compound; system; method; remark; result
pair of neutral Cr and Y atoms in vacuum; lowest-energy state found, with respect to the isolated atoms; scalar-relativistic LDA; not checked against measurements; "energy relative to the separated atoms at R = 0.6 Å 879.1 eV; energy relative to the separated atoms at R = 0.7 Å 517.3 eV; energy relative to the separated atoms at R = 0.8 Å 299.9 eV; energy relative to the separated atoms at R = 0.9 Å 176.0 eV; energy relative to the separated atoms at R = 1 Å 106.6 eV; energy relative to the separated atoms at R = 1.1 Å 64.24 eV"
an isolated pair of neutral Mg and Ga atoms; lowest electronic state found, relative to the separate atoms; scalar-relativistic r2SCAN; not checked against measurements; "energy relative to the separated atoms at R = 0.5 Å 740.8 eV; energy relative to the separated atoms at R = 0.6 Å 434.0 eV; energy relative to the separated atoms at R = 0.7 Å 263.5 eV; energy relative to the separated atoms at R = 0.8 Å 156.8 eV; energy relative to the separated atoms at R = 0.9 Å 95.12 eV; energy relative to the separated atoms at R = 1 Å 59.88 eV"
pair of neutral N and Ar atoms in vacuum; lowest-energy state found, with respect to the isolated atoms; scalar-relativistic CCSD(T); not checked against measurements; "energy relative to the separated atoms at R = 1.4 Å 5.594 eV; energy relative to the separated atoms at R = 1.5 Å 4.486 eV; energy relative to the separated atoms at R = 1.6 Å 3.817 eV; energy relative to the separated atoms at R = 1.8 Å 3.161 eV; energy relative to the separated atoms at R = 2 Å 1.722 eV; energy relative to the separated atoms at R = 2.2 Å 0.874 eV"
an isolated pair of neutral O and Mg atoms; lowest electronic state found, relative to the separate atoms; scalar-relativistic r2SCAN; not checked against measurements; "energy relative to the separated atoms at R = 0.7 Å 88.46 eV; energy relative to the separated atoms at R = 0.8 Å 57.41 eV; energy relative to the separated atoms at R = 0.9 Å 38.46 eV; energy relative to the separated atoms at R = 1 Å 24.51 eV; energy relative to the separated atoms at R = 1.1 Å 13.95 eV; energy relative to the separated atoms at R = 1.2 Å 6.943 eV"
pair of neutral V and Re atoms in vacuum; lowest-energy state found, with respect to the isolated atoms; scalar-relativistic ωB97M-V; not checked against measurements; "energy relative to the separated atoms at R = 0.3 Å 9600.9 eV; energy relative to the separated atoms at R = 0.35 Å 6403.7 eV; energy relative to the separated atoms at R = 0.4 Å 4362.4 eV; energy relative to the separated atoms at R = 0.45 Å 3043.1 eV; energy relative to the separated atoms at R = 0.5 Å 2180.1 eV; energy relative to the separated atoms at R = 0.6 Å 1186.8 eV"
an isolated pair of neutral Y and Cs atoms; lowest electronic state found, relative to the separate atoms; scalar-relativistic ωB97M-V; not checked against measurements; "energy relative to the separated atoms at R = 2.4 Å 2.198 eV; energy relative to the separated atoms at R = 2.6 Å 1.013 eV; energy relative to the separated atoms at R = 2.8 Å 0.419 eV; energy relative to the separated atoms at R = 3 Å 0.116 eV; energy relative to the separated atoms at R = 3.25 Å -0.053 eV"
pair of neutral Br and Cd atoms in vacuum; lowest-energy state found, with respect to the isolated atoms; scalar-relativistic Hartree-Fock; not checked against measurements; "energy relative to the separated atoms at R = 0.3 Å 10128.0 eV; energy relative to the separated atoms at R = 0.35 Å 6852.5 eV; energy relative to the separated atoms at R = 0.4 Å 4865.4 eV; energy relative to the separated atoms at R = 0.45 Å 3428.7 eV; energy relative to the separated atoms at R = 0.5 Å 2459.9 eV; energy relative to the separated atoms at R = 0.6 Å 1379.0 eV"
pair of neutral As and Y atoms in vacuum; lowest-energy state found, with respect to the isolated atoms; scalar-relativistic MP2; not checked against measurements; "energy relative to the separated atoms at R = 0.9 Å 242.5 eV; energy relative to the separated atoms at R = 1 Å 159.5 eV; energy relative to the separated atoms at R = 1.1 Å 105.9 eV; energy relative to the separated atoms at R = 1.2 Å 70.31 eV; energy relative to the separated atoms at R = 1.3 Å 46.57 eV; energy relative to the separated atoms at R = 1.5 Å 20.10 eV"
pair of neutral Te and Pb atoms in vacuum; lowest-energy state found, with respect to the isolated atoms; scalar-relativistic CCSD(T); "not checked against measurements; lacks spin-orbit coupling, which matters here"; "energy relative to the separated atoms at R = 2 Å 2.035 eV; energy relative to the separated atoms at R = 2.2 Å -1.835 eV; energy relative to the separated atoms at R = 2.4 Å -3.393 eV"
pair of neutral Y and Hf atoms in vacuum; lowest-energy state found, with respect to the isolated atoms; scalar-relativistic CCSD(T); "not checked against measurements; lacks spin-orbit coupling, which matters here"; "energy relative to the separated atoms at R = 1.1 Å 140.9 eV; energy relative to the separated atoms at R = 1.2 Å 91.29 eV; energy relative to the separated atoms at R = 1.3 Å 59.61 eV; energy relative to the separated atoms at R = 1.4 Å 39.05 eV; energy relative to the separated atoms at R = 1.5 Å 25.31 eV; energy relative to the separated atoms at R = 1.6 Å 16.15 eV"
an isolated pair of neutral Cr and Rb atoms; lowest electronic state found, relative to the separate atoms; scalar-relativistic Hartree-Fock; not checked against measurements; "energy relative to the separated atoms at R = 0.25 Å 9293.6 eV; energy relative to the separated atoms at R = 0.3 Å 6129.6 eV; energy relative to the separated atoms at R = 0.35 Å 4178.8 eV; energy relative to the separated atoms at R = 0.4 Å 2855.6 eV; energy relative to the separated atoms at R = 0.45 Å 2025.3 eV; energy relative to the separated atoms at R = 0.5 Å 1488.6 eV"
pair of neutral Sb and Ir atoms in vacuum; lowest-energy state found, with respect to the isolated atoms; scalar-relativistic ωB97M-V; "not checked against measurements; lacks spin-orbit coupling, which matters here"; "energy relative to the separated atoms at R = 1.8 Å 4.889 eV; energy relative to the separated atoms at R = 2 Å -0.610 eV; energy relative to the separated atoms at R = 2.2 Å -2.190 eV"